Computed values

Calculations on barium aluminum germanide (BaAl3Ge2) in C2/m, monoclinic with r²SCAN yield a shortest Al–Ge distance of 2.53 angstrom and a shortest Ba–Ge distance of 3.41 angstrom. With r2SCAN+rVV10, we obtain for cesium strontium copper bromide (CsSrCuBr4) in P2_1/m, monoclinic a Sr quadrupolar coupling magnitude of 31.4 MHz, a highest NQR transition frequency for Sr of 4.92 MHz, an electric field gradient V_zz at Cu of 0.63 ×10²¹ V/m², an electric field gradient asymmetry η at the copper nucleus of 0.55, a Cu quadrupolar coupling magnitude of 3.34 MHz and a highest NQR transition frequency for Cu of 1.75 MHz. With r2SCAN+rVV10 shifted to the HSE06 gap, we obtain for Fr5CuO2Te in P4/mmm a theoretical offset of the absorption onset above the band gap of 1.61 eV, a threshold energy for direct absorption of 10 per micrometer of 3.58 eV, a direct optical absorption coefficient α at λ = 589 nm of 0.053 per μm and an ideal solar cell efficiency η (thickness L = 0.5 μm, direct absorption) of 4.0 %. Calculations on CaY2Si6 in P6/mmm with r²SCAN yield a nearest-neighbour Si–Si distance of 2.33 angstrom, a shortest Y–Si distance of 3.10 angstrom and a shortest Ca–Si distance of 3.11 angstrom. With r2SCAN+rVV10, we obtain for uranium zirconium selenide (UZrSe4) in C2/m, monoclinic a density of states at the Fermi level with spin-orbit coupling of 0.38 per eV per atom. Calculations on Zn2CrO4 in Imma with r2SCAN+U yield a volume scaling exponent of the magnetic moment of 0.20 and a bulk modulus (K) of 184 GPa. With r²SCAN, we obtain for ordered GeTe0.5Se0.5 in R-3m, rhombohedral a density of states effective mass for electrons of 0.75 m₀, a CB effective density of states at 300 K of 1.6e+19 cm^-3, a ΔE to next CB of 0.00 eV, a m_h* of 0.035 m₀, a m_dh* of 0.10 m₀ and a 300 K effective density of valence-band states N_V of 7.9e+17 cm^-3. Calculations on calcium silver oxide (CaAg3O4) in Pm-3n, cubic with r²SCAN yield an avg. Bader vol. (Ag) of 15.7 Å³, an avg. Bader vol. (Ca) of 12.0 Å³ and an avg. Bader vol. (O) of 12.0 Å³. With r²SCAN, we obtain for alpha-LuAlB4 an elastic tensor component C11 of 525 GPa, an elastic tensor component C12 of 74.3 GPa, an elastic tensor component C13 of 40.6 GPa, an elastic tensor component C22 of 524 GPa, an elastic tensor component C23 of 46.8 GPa and an elastic tensor component C33 of 355 GPa. With r²SCAN, we obtain for the V-Rh-Ga compound V5Rh6Ga in Immm, orthorhombic a N(E_F) of 0.42 per eV per atom. With r2SCAN+U, we obtain for Mn2Sb2O7 in Fd-3m an energy separation to the next valence band of the same spin of 0.00 eV. Calculations on the Ti-Nb-Ga compound Ti4NbGa3 in I4/mmm, tetragonal with r²SCAN (remark: metallic, and in good metals electrons carry most of the heat) yield a K/G of 2.26, a longitudinal sound velocity of 5.75 km/s, a shear wave velocity of 3.03 km/s, a mean sound velocity v_m of 3.39 km/s, a Debye temperature T_D of 401 K and a κ_min of 1.0 W m-1 K-1.